| compound | system | theory | remark | result |
|---|---|---|---|---|
| clean Ru(0001) | reaction Hf(NMe2)4 → Hf(NMe2)3* + NMe2* (Hf(NMe2)4 = tetrakis(dimethylamido)hafnium) at a full inhibitor layer of CF3COOH (bound by CF3COOH → C2O2F3* + ½ H2; 6.3 per nm²), less one molecule per cell,, in-plane cell area 1.57 nm² | rev-vdW-DF2//r2SCAN+rVV10 | not checked against measurements; the inhibitors move aside, over an unknown barrier | transition-state energy (relative to the separated reactants) 1.51 eV; shift of the transition-state energy by the inhibitor (inhibited less uninhibited surface, each at its best site) 4.07 eV; reaction energy (from the separated reactants to the adsorbed products) -0.29 eV |
| NHN/Ir(111) | - | rev-vdW-DF2 | this method missed its lab check | formation energy (against NH3(g) and H2(g)) 1.53 eV |